Mn3Rh4Zn (space group Pmmm) / r2SCAN + SOC / MAE per unit volume 0.59 MJ/m³ / E_MAE 0.13 meV per magnetic atom
intermetallic Cu6AuZn2 (space group C2/m) / r2SCAN meta-GGA / V_zz(Au) -8.38 ×10²¹ V/m² / asymmetry parameter η of the Au EFG tensor 0.71 / absolute value of the nuclear quadrupole coupling constant of gold 111 MHz / position of the highest-frequency peak in the gold NQR spectrum 59.9 MHz / asymmetry parameter η of the Zn EFG tensor 0.13
cubic SiGe(110)/tetragonal ZnSiAs2(110) heterostructure / r2SCAN+rVV10 with dielectric-dependent hybrid r2SCAN band edges (remark: not checked against measurements) / valence band offset E_v(SiGe) − E_v(ZnSiAs2) 0.52 eV / conduction band offset E_c(SiGe) − E_c(ZnSiAs2) -0.24 eV
strontium gold germanide Sr2Au6Ge3 (space group P-62m) / r2SCAN meta-GGA / asymmetry parameter η of the Ge EFG tensor 0.47
TaAgAu2 (space group R3m) / r2SCAN meta-GGA / V_zz(Ag) -0.03 ×10²¹ V/m²
GeSiON2 (space group P21) / r2SCAN meta-GGA / Ge rms displacement from equilibrium along a, ⟨u_a²⟩^(1/2), at 298 K 0.061 angstrom / Ge rms displacement from equilibrium along b, ⟨u_b²⟩^(1/2), at 298 K 0.054 angstrom / square root of the c-axis mean-square displacement (MSD) of Ge at 298 K 0.059 angstrom / Si rms displacement from equilibrium along a, ⟨u_a²⟩^(1/2), at 298 K 0.058 angstrom / Si rms displacement from equilibrium along b, ⟨u_b²⟩^(1/2), at 298 K 0.054 angstrom / square root of the c-axis mean-square displacement (MSD) of Si at 298 K 0.061 angstrom
interface between Co(0001) and lithium niobate-type LiTaO3(11−20) / r2SCAN+rVV10 with HSE06 band edges / n-type SBH 1.50 eV
Bi4Cu4S9 (space group Pnma), Br on S's site, site 4c at 0.03 0.25 0.88 / DD-RSH-CAM / (1+/0) thermodynamic transition level above the valence band edge 1.73 eV / (1+/0) thermodynamic transition level below the conduction band edge 0.00 eV